Calculated properties

Crystal  Symmetry  Functional  Remark  Formation energy [eV/atom]
tetragonal SrPbSn2O6  I-42m, tetragonal  r²SCAN+rVV10  doubtful: it includes the strain energy of another functional's geometry  -2.19
tetragonal CeFeCoP2  I-4m2, tetragonal  PET-OMat-S (machine-learned potential)  -  -1.01
trigonal Ca2NCl (calcium nitride chloride)  P-3m1, trigonal  PBEsol  -  -1.61
orthorhombic TiMoRu2Si2  Pmc21, orthorhombic  SevenNet-0 (machine-learned potential)  -  -0.69
rhombohedral Ta2Nb3N5  R-3m, rhombohedral  PBE  -  -0.95
rhombohedral WSTe  R3m, rhombohedral  r²SCAN+D3(BJ)  -  -0.47
orthorhombic PbSnOBr2  Immm, orthorhombic  PBEsol  -  -1.09
rhombohedral Be3HgS2Se2  R3m, rhombohedral  PBE  doubtful: it includes the strain energy of another functional's geometry  -0.58